Simulation summary

Task: estimate the r2SCAN ΔSCF on r2SCAN+rVV10 geometries result for a surface Co atom (bonded to 9 Co, and to C and Al of the adsorbate; 0.1 Å above the adsorbate-free surface's top heavy atom) beside the adsorbed product of the step AlMe* → Al* + Me* (earlier: AlMe3 monomer dissociates at its bond to Me, then the fragment gives Me to the face) on bare Co(0001) (coverage 1.19 per nm²) (remark: its lab check passed, but had no case like this; the product may have lower forms; about the mean of a spin-split line).
Answer: core-level Co 2p3/2 binding-energy shift (relative to the substrate's own line) -0.11 eV, initial-state part of the Co 2p3/2 shift (relative to the substrate's own line) -0.06 eV and final-state (screening) part of the Co 2p3/2 shift (relative to the substrate's own line) -0.05 eV